Calculated properties

r²SCAN+rVV10 gives the etch step O3(g) → O (on 1 S) + O2 (near the surface, with no covalent bond to it) (O3 breaking its O-O bond) on one-layer MoS2 (1.40 nm² slab cell) (remark: not checked against measurements; a spin crossing wasn't calculated) an activation barrier (from the adsorbed state) of 0.59 eV, a transition-state energy (relative to the separated reactants) of 0.32 eV and an overall barrier (largest rise from any state to a later one) of 0.59 eV. PBEsol on HSE06 geometries predicts that Mg on Ga's site next to P on N's site in wurtzite GaN (P63mc) (charge 0, spin 1/2, about C3v symmetry, nucleus: Mg with 3 N at 1.99 Å and 1 P at 2.49 Å, part of the defect, 2.49 Å from the atom with the most spin) (remark: the isotropic part lacks core polarization) has an isotropic ²⁵Mg hyperfine coupling a of 2.66 MHz and an axial ²⁵Mg hyperfine coupling b (A∥ = a + 2b) of -1.30 MHz. r²SCAN gives Ar in an interstitial position in rhodium monosilicide (Pnma) (Ar replaces Si and the displaced Si goes off-lattice (lowest-energy site), 4 Rh/3 Si neighbours, vs. Ar gas) (remark: not checked against measurements; the small cell strains the interstitial, raising its energy) a solution energy (without zero-point energy) of 9.20 eV and a solution energy (with zero-point energy) of 9.25 eV. ωB97X-D3(BJ) predicts that gaseous Zr(OMe)4(OMe2)⁺ (doublet, cation of: (dimethyl ether)tetramethoxozirconium) has a shortest Zr-O distance (center to ligand) of 1.906 Å, a longest Zr-O distance (center to ligand) of 2.290 Å, a smallest O-Zr-O angle of 82 degrees and a largest O-Zr-O angle of 174 degrees. rev-vdW-DF2 predicts that the reaction SiI4* → SiI3* + I* on Si-terminated Mo5Si3(110) (remark: the barrier may be too low, as DFT didn't follow the whole path; it probably has a faster way to split) has a Si-I distance in the transition state (breaking bond) of 3.23 Å, a magnitude of the transition state's imaginary frequency (rigid slab) of 26 cm-1, a net Bader charge on the adsorbate in the transition state of -0.72 e and a zero-point correction to the forward barrier of -0.02 eV. r²SCAN+rVV10 gives Ru in an interstitial position in zinc-blende cadmium(II) telluride (F-43m) (remark: the spin is unsure; a lower state may be missing) a unpaired electrons (charge +1) of 3, a unpaired electrons (charge 0) of 2, a local moment on the Ru atom (charge +1, in its PAW sphere) of 2.30 μB and a local moment on the Ru atom (charge 0, in its PAW sphere) of 1.59 μB. r²SCAN+rVV10//rev-vdW-DF2 predicts that ZrCpCl3* + AlH2* → ZrCpCl2* + AlH2Cl* on Al-terminated D0_23-ZrAl3(110) (remark: the same calculation in rev-vdW-DF2 missed its lab check; the barrier may be too low, as DFT didn't follow the whole path) has an activation barrier from the separately adsorbed reactants of 0.30 eV. RPBE//rev-vdW-DF2 gives the bond-breaking step IrF6* → IrF5* + F* on oxygen-precovered iridium (211), 7.3 O nm⁻² (slab cell with a surface area of 1.09 nm²) (remark: the layer rearranges into a higher form than its reference, and a lower one may exist) an activation barrier from the adsorbed reactant of 1.01 eV. r²SCAN gives a Be–H defect pair (Be(Si)–H(i)) in 4H-carborundum (charge-state-specific ground-state geometry) (remark: not checked against measurements) a relaxation volume (charge 0) of 2.7 Å³, a slope of the formation energy with tensile biaxial strain in the (001) plane (charge 0) of 34 meV/%, a slope of the formation energy with tensile strain under uniaxial stress along [100] (charge 0, minimum over orientations) of -34 meV/% and a slope of the formation energy with tensile strain under uniaxial stress along [100] (charge 0, maximum over orientations) of 37 meV/%. rev-vdW-DF2 predicts that an ordered monolayer of the thiol C12H26S (R-SH → RS* + H*, R = dodecyl, H* on a surface anion) on clean hexagonal La2O3(0001) (coverage 4.99 molecules nm⁻², 2 per surface cell) (remark: not checked against measurements; includes a rearrangement of the surface) has a reaction energy per molecule (from the uncoated surface and the gas, negative if favourable) of -1.59 eV and a reaction energy per area (from the uncoated surface and the gas, negative if favourable) of -7.9 eV/nm². r²SCAN gives an O atom (bonded to 2 Ga and 1 Zn; 2.65 Å from the defect) at interstitial H (charge -1; as H on metal; nearest metals Ga at 1.5 Å, Zn at 2.3 Å, Ga at 3.1 Å, Ga at 3.2 Å and Ga at 3.2 Å) in amorphous oxide with a metal composition of In:Ga:Zn = 1:2:1 (remark: not checked against measurements; a learned potential made the glass; usually not the lowest form at this charge; without the cell's charged background, about 0.2 eV higher per unit of positive charge; with the core hole its sign may differ) an initial-state O 1s binding-energy shift (relative to its element's mean in the defect-free film) of -0.06 eV and an initial-state O 1s binding-energy shift (relative to the same atom without the defect) of 0.11 eV. PBE0-D3(BJ)//ωB97X-D3(BJ) gives the gas-phase protolysis Mo((CH3)3CN)2(N(CH3)2)2 + CH3OH → Mo((CH3)3CN)2(N(CH3)2)(CH3O) + HN(CH3)2 (remark: the same calculation in ωB97M-V missed its lab check on transition metals' reaction enthalpies) a reaction enthalpy at 298 K of -22.7 kJ/mol. r²SCAN ΔSCF on r²SCAN+rVV10 geometries gives a surface Zr atom (bonded to 6 O, and to Cl of the adsorbate; 1.1 Å below the adsorbate-free surface's top heavy atom) beside reacted SiMe3Cl (split into C3H9Si (on O) and Cl (on Zr)) on bare m-ZrO2(001) surface (surface coverage 0.93 nm⁻²) (remark: its lab check passed, but had no case like this; the surface is metastable, as it has a lower form; other products may be lower; less sure for a transition metal in a compound) a core-level Zr 3d5/2 binding-energy shift (relative to the substrate's own line) of -0.13 eV, an initial-state part of the Zr 3d5/2 shift (relative to the substrate's own line) of -0.19 eV and a final-state (screening) part of the Zr 3d5/2 shift (relative to the substrate's own line) of 0.06 eV. PW6B95-D3(BJ)//ωB97X-D3(BJ) gives the homogeneous gas-phase protolytic reaction between Al(CH3)3 and HBr producing Al(CH3)2Br and CH4 (remark: the same calculation in ωB97M-V missed its lab check on activation energies) an activation enthalpy at 298 K (from separated reactants, singlet path) of -8.0 kJ/mol. ωB97X-D3(BJ) gives the oxidative addition Pt(CH3)2(CO)2(g) + CH3OH(g) → PtH(CH3O)(CH3)2(CO)2(g) (remark: the path may end in a higher isomer of the product) a O-H distance (broken bond, in the product) of 3.65 Å, a O-H Mayer bond order (broken bond, in the product) of 0.09, a Pt-O distance (new bond in the product) of 2.08 Å, a Pt-O Mayer bond order (new bond in the product) of 0.52, a Pt-H distance (new bond in the product) of 1.58 Å and a Pt-H Mayer bond order (new bond in the product) of 0.82. PBEsol on rescaled r²SCAN geometries predicts that the F-H complex (off-center substitutional F at the Ru site, interstitial H) in elemental ruthenium (P6_3/mmc) (96-site cell, pair separation 2.23 Å, no common host neighbours, F with 3 and H with 5 Ru neighbours) (remark: not checked against measurements; may include binding to the vacancy beside F; the interaction reaches far, so further shells and periodic images may matter) has a binding energy (positive if they attract) of 0.465 eV. r²SCAN predicts that As on Mg's site in MgZn7Se8 (F-43m) (an ordered alloy) has a unpaired electrons (charge +2) of 1, a unpaired electrons (charge +1) of 0.0, a unpaired electrons (charge 0) of 1, a unpaired electrons (charge -1) of 0.0, a local moment on the As atom (charge +2, in its PAW sphere) of 0.07 μB and a local moment on the As atom (charge 0, in its PAW sphere) of 0.35 μB. binary-encounter-Bethe (BEB) theory on G0W0 levels//ωB97X-D3(BJ) predicts that gaseous SnCl3(OCH2CF3) (name: trichloro(2,2,2-trifluoroethoxo)tin) (remark: not checked against measurements) has a total electron-impact ionization cross section at 12 eV of 0.0109 Å², a total electron-impact ionization cross section at 15 eV of 1.69 Å², a total electron-impact ionization cross section at 20 eV of 5.98 Å², a total electron-impact ionization cross section at 30 eV of 12.9 Å², a total electron-impact ionization cross section at 50 eV of 19.2 Å² and a total electron-impact ionization cross section at 70 eV of 21.0 Å². PBEsol on HSE06 geometries predicts that Mg on Al's site in θ-Al2O3 (C2/m) (charge 0, spin 1/2, on the Al site with 6 O at a mean 1.93 Å, about C1 symmetry, nucleus: O with 3 Al at 1.77 to 1.89 Å, 3.08 Å from the atom with the most spin) (remark: HSE06, which gave the structure, may spread the hole too far) has an isotropic ¹⁷O hyperfine coupling a of -3.06 MHz, an axial ¹⁷O hyperfine coupling b (A∥ = a + 2b) of -6.89 MHz, a quadrupole coupling eQVzz/h of ¹⁷O of 2.08 MHz and a net spin on the atom (in its Voronoi cell) of 0.043 electrons. ωB97M-V/SMD//B3LYP-D4 gives the third intermediate in the aqueous cleavage of the Si-N bond of SiF3-N(SiH3)2 (a cluster model of silicon nitride) by F⁻ (2 further explicit waters, etchant at 1 mol/L, associative path; at this point: adduct) a Si-N Wiberg bond order (bond to the leaving group) of 0.35, an intrinsic atomic orbital charge on the central Si of 1.96 e, an intrinsic atomic orbital charge on the leaving N of -1.10 e and a Si-O Wiberg bond order (new bond) of 0.56. HSE06+rVV10 on r²SCAN+rVV10 geometries gives a single Mn adatom on free-standing pristine graphene under 2% biaxial tensile strain (remark: the same calculation in r2SCAN+rVV10 missed its lab check; may not be converged) a binding energy (at its deepest site, against the free atom, positive if bound) of 0.21 eV and an energy relative to the free atom (at the transition state for passing through) of 8.10 eV. ωB97M-V//r²SCAN+rVV10 predicts that the ligand transfer F* + HBr → Br* + HF, which hands Br to a top Hf atom (originally bonded to 5 F and 3 O) on fluorinated m-HfO2(-111), F areal density 18.3 × 10¹⁴ cm⁻² (1.31 nm² slab cell) (remark: r2SCAN+rVV10 missed its lab check on barriers; a higher saddle may lie on the way; a lower path may exist; a surface atom is also pulled from its site; the saddle covers only part of the step; the starting site has a lower form; the surface is metastable, as it has a lower form) has an activation barrier (from the adsorbed state) of 1.17 eV and a transition-state energy (relative to the separated reactants) of 0.78 eV. RPBE on r²SCAN geometries predicts that Mo diffusion by exchange with a vacancy in zirconium(IV) carbide (Fm-3m) (occupying the Zr lattice site, associated with a missing Zr atom) (remark: not checked against measurements) has a solute-vacancy binding energy (positive if they attract) of 0.86 eV. HISS predicts that interstitial H near the interfaces of the HfO2/SiO2 stack on Si(110) (0.1 Å into the Si from interface 1, the upper (110) face of Si against SiO2, bonded to 1 O at charge +1, bonded to 1 Si at charge -1) (remark: one site in one model; shallow levels aren't counted; its depth differs with its charge) has a stable charge with the Fermi level at the VBM of Si of 1 e and a stable charge with the Fermi level at the CBM of Si of -1 e. RPBE//r²SCAN+rVV10 gives the reaction Cu* + Cl* + H2(g) → CuH* + HCl(g) at a top Cu atom (originally bonded to 3 Cl) on CuCl(110) facet (1.60 nm² slab cell) (remark: not checked against measurements; the whole slab distorted, so it may not be the real surface) a reaction energy of the ligand's uptake of 0.22 eV. RPBE//r²SCAN+rVV10 predicts that the reaction O-Ga(NMe2)2* + NH3 → O-Ga(NH2)(NMe2)* + HNMe2 (co-reactant's ligand exchange; following O-H* + Ga(NMe2)3 → O-Ga(NMe2)2* + HNMe2; the grafted Ga is bonded to one O and one OH of the surface) on α-cristobalite SiO2(101) with a single-silanol density of 4.9 nm⁻² (A_cell = 1.63 nm²) (remark: r2SCAN+rVV10 missed its lab check on barriers; a barrierless path may exist; a higher saddle may lie on the way; the saddle covers only a later part of the step) has an activation barrier (from the adsorbed state) of 0.14 eV and a transition-state energy (relative to the separated reactants) of -0.40 eV. HSE06 gives Pt in an interstitial position in Al4 As1 Sb3 (P-43m) (alloy with an ordered atomic arrangement) (remark: a lower state may be missing; a charge may not be stable; this method missed its lab check) a highest stable charge of 1 e and a lowest stable charge of 0.00 e. DD-PBE0 on r²SCAN geometries predicts that an extra Co atom in amorphous ZrSiO4 (charge +1, Fermi level at mid-gap, mean over cells' lowest sites) (remark: not checked against measurements; a learned potential made the glass) has a solution energy (against a free Co atom) of -3.32 eV. rev-vdW-DF2//r²SCAN+rVV10 gives the reaction AlCl3 → AlCl2* + Cl* (dissociative adsorption) on Cu(111) clean surface (in-plane supercell area 0.88 nm²) (remark: r2SCAN+rVV10 missed its lab check on barriers; the saddle covers only part of the step) an activation barrier (from the adsorbed state) of 0.20 eV, a transition-state energy (relative to the separated reactants) of -1.03 eV and a reverse barrier of 0.08 eV. PBEsol on HSE06 geometries gives a substitutional Tc impurity at the Mg site in magnesium monoxide (Fm-3m) (S = 1 center, net charge +1, near-D4h geometry) a net spin on all the Mg atoms of 0.03 electrons, a net spin on all the O atoms of 0.43 electrons and a net spin on all the Tc atoms of 1.54 electrons. r²SCAN gives an In atom (bonded to 6 O; 3.80 Å from the defect) at an O vacancy (charge 0; the missing O was bonded to 4 In; nearest metals In at 1.7 Å, In at 2.2 Å, In at 2.3 Å, In at 2.6 Å and In at 3.8 Å) in non-crystalline In2O3 (remark: not checked against measurements; a learned potential made the glass; it may ionize in a larger cell; includes a lasting rearrangement of the glass; with the core hole its sign may differ) an initial-state In 1s binding-energy shift (relative to its element's mean in the defect-free film) of -0.25 eV and an initial-state In 1s binding-energy shift (relative to the same atom without the defect) of -0.02 eV. HSE06 on r²SCAN geometries gives an O atom (bonded to 2 In and 1 Ga; 3.31 Å from the defect) at interstitial H (charge -1; as a hydroxyl; nearest metals Ga at 2.4 Å, Ga at 2.4 Å, Ga at 2.5 Å, Ga at 2.7 Å and In at 2.9 Å) in a-InGaO (In:Ga = 1:2) (remark: such values missed their lab check; a learned potential made the glass; metals trap two of the electrons, and in HSE06 such forms are almost never as stable as charge +1; includes a lasting rearrangement of the glass) a quadrupole coupling C_Q of ¹⁷O of 5.07 MHz.